First-principles data

formula  symmetry  case  functional  static dielectric constant used in AMSET  effective polar phonon energy [meV]
Sr2Bi2Te5  P-3m1  temperature: 600, bands: hse06, carriers: electrons, doping: 19  phonons at Γ and the response to a field (r2SCAN+rVV10)  32.1  15
K2GeP2  Ibam  -  phonons at Γ and the response to a field (r2SCAN+rVV10)  9.7  25